[rev-vdW-DF2] MoHCp(CO)3 adsorbed on Mo(110) precovered with 11.4 O per nm², 1.75 nm² cell (remark: a bond is so stretched that an adsorbate may be little more than its pieces; it may split as it lands; the layer has a lower arrangement that the search missed): d_max(C-O) within the adsorbate = 1.35 Å